Ru3Ca2O8 (C2/m) / r2SCAN / specific heat capacity at constant volume cV (T = 298 K): 0.485 J/g·K
wurtzite-stannite MgCu2SiS4 / r2SCAN / specific heat capacity at constant volume cV (T = 298 K): 0.564 J/g·K